Simulation summary

Within r2SCAN+rVV10, individual Ca atom on a free-standing 1H-MoS2 monolayer in which O occupies one S site of the upper S plane (at the transition state for passing through) is found to have a shortest Ca-S distance of 2.46 Å and a deformation energy of the sheet of 7.46 eV.